Simulation summary

1. CaMg6In4 in P-6m2: DFT (r2SCAN) (remark: metallic, and in good metals electrons carry most of the heat) B/G 2.70, longitudinal wave velocity 4.00 km/s, sound velocity v_T (shear mode) 1.99 km/s, Debye sound velocity v_D 2.24 km/s, Θ_D 228 K, κ_ph,min 0.52 W m-1 K-1
2. Au2Zn8Sn intermetallic in C2/m, monoclinic: DFT (r2SCAN) worst-axis ρ_0λ 12.4 ×10⁻¹⁶ Ω m²
3. rubidium sodium thallium bromide Rb4NaTl3Br8 in R-3m, rhombohedral: r²SCAN+rVV10 convex hull distance ΔE_hull 32 meV atom⁻¹, atomization energy per atom 3.00 eV/atom, mass per unit volume 4.56 g/cc, ΔE_f with SOC -1.509 eV/atom
4. CaAu4Zn2Ga in R-3m: DFT (r2SCAN) small-sphere absorption in water over the 400–700 nm range 13 μm²/μm³, small-sphere absorption in water over the 700–1350 nm range 3.1 μm²/μm³
5. La3Au4Ga7 intermetallic in C2/m, monoclinic: DFT (r2SCAN) 450 nm reflectance 57 %, 550 nm reflectance 61 %, 633 nm reflectance 65 %, 650 nm reflectance 66 %
6. L21 Ni2MnGa: DFT (r2SCAN) Im ε_inter at ħω = 3 eV 8.0, Im ε_inter at ħω = 5 eV 7.0
7. Cs2UI2Br4 in I4/mmm, tetragonal: r²SCAN+U U atomic magnetic moment μ(U) 1.94 μB
8. SrNi2Cu3 intermetallic in Cmcm, orthorhombic: DFT (r2SCAN) Im ε_inter at ħω = 3 eV 11, Im ε_inter at ħω = 5 eV 4.9
9. zirconium ruthenium antimonide Zr5RuSb3 in P63/mcm, hexagonal: DFT (r2SCAN) C11 187 GPa, C12 108 GPa, C13 66.3 GPa, C33 210 GPa, C44 28.3 GPa
10. cesium bismuth zinc sulfide Cs2Bi2ZnS5 in Pnma, orthorhombic: r²SCAN+rVV10 ΔE(VB1–VB2) 0.00 eV
11. indium tin bromide In2SnBr6 in R3, rhombohedral: r²SCAN+rVV10 convex hull distance ΔE_hull 30 meV atom⁻¹, atomization energy per atom 2.83 eV/atom, mass per unit volume 4.71 g/cc, ΔE_f with SOC -0.858 eV/atom
12. CaLaGa3 intermetallic in Cmcm, orthorhombic: DFT (r2SCAN) (remark: metallic, and in good metals electrons carry most of the heat) B/G 1.34, longitudinal wave velocity 4.66 km/s, sound velocity v_T (shear mode) 2.85 km/s, Debye sound velocity v_D 3.15 km/s, Θ_D 321 K, κ_ph,min 0.68 W m-1 K-1